{"formula": "ZB indium monophosphide", "case": "antisite phosphorus on the indium sublattice (P_{In}), net spin 0 μB at charge +2 and 1 μB at charge +1", "xc": "HISS", "remark": "such barriers missed their lab check, and real ones can be far lower", "Marcus-theory energy barrier to electron capture, initial charge +2 [eV]": 0.00, "ΔEb for hole capture, q = +1 (classical, from potential energy curves along the configuration coordinate) [eV]": 0.07, "Eb (Marcus), hole capture, q = +1 [eV]": 0.16}
{"formula": "amorphous oxide with a metal composition of In:Ga:Zn = 1:2:1", "case": "Ga atom (bonded to 4 O; 3.45 Å from the defect) at an O vacancy (charge 0; the missing O was bonded to 1 In and 2 Zn; nearest metals Zn at 1.6 Å, In at 1.6 Å, Zn at 1.9 Å, Ga at 3.4 Å and Ga at 3.6 Å)", "xc": "r²SCAN", "remark": "not checked against measurements; a learned potential made the glass; with the core hole its sign may differ", "initial-state Ga 1s core-level shift (CLS) from the mean Ga binding energy in the defect-free film [eV]": 0.39, "initial-state gallium 1s core-electron binding energy minus that of the same atom without the defect [eV]": -0.10}
{"formula": "dissociation of adsorbed Co(CH2CHCH2)(CO)3 into Co(CH2CHCH)(CO)3* and H* on Si-terminated CoSi2(111) bearing 6.1 CH2CHCH2 per nm²", "case": "1.49 nm² cell", "xc": "harmonic transition-state theory on optB88-vdW//rev-vdW-DF2", "remark": "the same calculation in rev-vdW-DF2 missed its lab check on clean surfaces' barriers; the surface itself rearranges; may be too fast, as any rise to the separated fragments isn't counted", "200 °C forward rate constant, log10(k/s⁻¹)": -10.7, "300 °C forward rate constant, log10(k/s⁻¹)": -6.8, "400 °C forward rate constant, log10(k/s⁻¹)": -4.0, "log10 of the reactive sticking coefficient at 300 °C, neglecting site blocking by the layer": -18.9}
{"formula": "amorphous oxide with a metal composition of In:Ga:Zn = 5:1:6", "case": "Zn atom (neighbours O at 1.99, 1.99, 2.12 and 2.41 Å; H at 1.69 Å; nearest metal In at 2.97 Å; 1.69 Å from the defect) at interstitial H (charge -1; as H on metal; nearest metals Zn at 1.7 Å, Zn at 1.9 Å, In at 2.3 Å, Zn at 2.5 Å and Zn at 3.1 Å)", "xc": "r²SCAN", "remark": "such values missed their lab check; a learned potential made the glass; usually not the lowest form at this charge; includes a lasting rearrangement of the glass", "⁶⁷Zn NMR quadrupolar coupling parameter C_Q [MHz]": 21.9, "EFG asymmetry parameter η": 0.79}